crystal & space group & functional & net magnetic moment μ [μB/atom] \\
\hline
A15 Mo$_3$Al & - & r²SCAN & 0.00 \\
rhombohedral RbNa$_4$PbSb & R3m, no. 160 & r²SCAN & 0.00 \\
PdBe5 & F-43m & r2SCAN+rVV10 & 0.00 \\
rhombohedral BiScB$_2$S$_6$ & R$\bar{3}$, no. 148 & r2SCAN+rVV10 & 0.00 \\
cubic MgCu$_4$In & F$\bar{4}$3m, no. 216 & r²SCAN & 0.00 \\
rhombohedral ordered PbTe$_{0.5}$S$_{0.5}$ & R$\bar{3}$m, no. 166 & r2SCAN+rVV10 & 0.00 \\
monoclinic SrZnSn$_2$O$_6$ & C2/m, no. 12 & HSE06 & 0.00 \\
BaAlSi & P-6m2 & r2SCAN+rVV10 & 0.00 \\
tetragonal Re$_2$Al$_3$Ge & P4mm, no. 99 & GGA-PBE & 0.00 \\
LaAc3Ni2Pd2 & Pmm2 & GGA-PBEsol & 0.00 \\
cubic BaAl$_2$ & Fd$\bar{3}$m, no. 227 & r2SCAN+rVV10 & 0.00 \\
rhombohedral MgCdTi$_2$O$_6$ & R3, no. 146 & HSE06 & 0.00 \\
cubic Ba$_2$BiSnO$_6$ & Fm$\bar{3}$m, no. 225 & r²SCAN & 0.00 \\
CuGaSnS4 & I-4 & r²SCAN & 0.00 \\
Ca2BN2(N3) & R-3m & r²SCAN & 0.00 \\
alpha-HgS & - & r²SCAN & 0.00 \\